| formula | symmetry | case | functional | result |
|---|---|---|---|---|
| ScGaO3 | R32 | cell parameters taken from InGaO3 | revPBE | theoretical bandgap energy 2.90 eV |
| Co5Ni3Si2Ge2 | Pmm2 | - | DFT (PBE) | V/N 11.3 Å³/atom |
| WMoN2 | P-6m2 | +2.4% biaxial strain in the (0001) plane | DFT (PBEsol) | density of electronic states g(E) within roughly 0.4 eV on either side of the Fermi level 0.456 states/eV per atom; E_strained − E_unstrained 24.34 meV atom⁻¹; direction-averaged in-plane stress σip (positive for tension) 16.59 GPa |
| Au7Ag | Pmmm | - | r2SCAN meta-GGA | DOS at the Fermi level 0.270 states/eV per atom |